DFT results

Sn₂VS₆ (space group C2/m, no. 12) by PBE+D3(BJ) -> volume per atom 21 Å³/atom
ScAu3 (space group P63/mmc), (0001) surface, 12.0 Å film by PBEsol (remark: doubtful: it includes the strain energy of another functional's geometry) -> E_surf 1.3 J/m^2
Al₃PAs₂ (space group C222, no. 21), neutral lithium interstitial defect, 24-atom cell, from the pure elements by r2SCAN (remark: doubtful: it includes the strain energy of another functional's geometry) -> formation enthalpy 0.5 eV
NiPtCoRu (space group P4mm, no. 99), copper replacing cobalt, 12.5% Cu by PBEsol -> a-axis length 2.626 Å, unit-cell edge length c 7.152 Å, average distance from the impurity site to the 12 nearest atoms 2.607 Å, lattice volume change on a per-atom basis 0.274 %
selenospinel Rh₂CuSe₄, arsenic replacing selenium, 3.12% As by PBEsol -> a-axis length 10.21 Å, average distance from the impurity site to the 4 nearest atoms 2.395 Å, lattice volume change on a per-atom basis -0.454 %
NbTa₂N₃ (space group P6̄2c, no. 190), neutral oxygen interstitial defect, 36-atom cell, from the pure elements by r2SCAN (remark: doubtful: it includes the strain energy of another functional's geometry) -> formation enthalpy -2.1 eV
AlScGaBN₄ (space group Aem2, no. 39) by r2SCAN -> computed band gap 3.2 eV
SnHfS₄(1 1 0) surface (space group Imma, no. 74), 10.3 Å film by PBEsol -> average nearest-neighbour interatomic distance 2.447 Å, film thickness (nucleus to nucleus) 8.587 Å, minimum distance between any two atoms 2.392 Å
ordered W₀.₅Mo₀.₅SSe (space group Pm, no. 6) by PET-OMAD-S+D3(BJ) (machine-learned potential) -> softest optical mode frequency at q = 0 (negative if unstable) 32.63 cm^-1
In₂SSe₂ (space group Cm, no. 8) by PBE+D3(BJ) -> CBM effective mass 0.30 m₀
CuPt-ordered In₀.₅Al₀.₅P (space group R3m, no. 160) by MACE-MPA-0+D3(BJ) (machine-learned potential) -> volume per atom 23 Å³/atom
CsRb3Au4 (space group P4/mmm) by PBE -> formation energy -0.2 eV atom⁻¹